When interstitial O in amorphous In-Ga-Zn oxide (In:Ga:Zn = 1:2:1) (charge -1, with O bonded to Ga at 1.88 Å, Ga at 1.90 Å, Ga at 1.96 Å) is calculated with r²SCAN (remark: a learned potential made the glass), the Bader charge on that O atom is -1.27 e.